Calculated properties

formula & space group & method & volume that the moments add [%] & magnetic deformation [%] \\
\hline
VNi & Pmm2 & r²SCAN & 1.26 & 2.15 \\
Ir2MnSi & I4/mmm & r²SCAN & 5.05 & 2.96 \\